Computed values

We ran HSE on a defect pair of a Ba atom occupying a Hf lattice site and a F atom occupying an O lattice site in monoclinic HfO₂ (charge 0, spin 1/2, on the O site with 3 Hf at a mean 2.08 Å, about C1 symmetry, nucleus: O with 3 Hf at 2.00 to 2.88 Å, 1 O at 2.04 Å and 1 Ba at 2.45 Å, 2.04 Å from the atom with the most spin) (remark: this charge is never the stable one) and found that its site-projected net spin of p character (PAW sphere) is 0.379 electrons.
We ran HSE on a Pd atom occupying a Ga lattice site in monoclinic Ga₂O₃ (charge 0, spin 1/2, on the Ga site with 6 O at a mean 2.00 Å, about C1 symmetry, nucleus: O with 3 Ga at 1.88 to 2.10 Å and 1 Pd at 2.06 Å, 2.06 Å from the atom with the most spin) and found that its site-projected net spin of p character (PAW sphere) is 0.020 electrons.